DFT results

LDA run on MgZr2As2(101) surface (space group P4/mbm), 12.8 Å film finished: density of states within about 0.2 eV of the Fermi level = 0.583 states/eV per atom
HSE06 run on Y5SbBi4 (space group Immm) finished: density of states within about 0.2 eV of the Fermi level = 0.099 states/eV per atom
HSE06 run on HfTi2C2N (space group I4mm), (110) surface, 6.6 Å film finished: density of states within about 0.2 eV of the Fermi level = 0.206 states/eV per atom
HSE06 run on ZrW4Mo5(101) surface (space group P4/mmm), 12.4 Å film finished: density of states within about 0.2 eV of the Fermi level = 0.527 states/eV per atom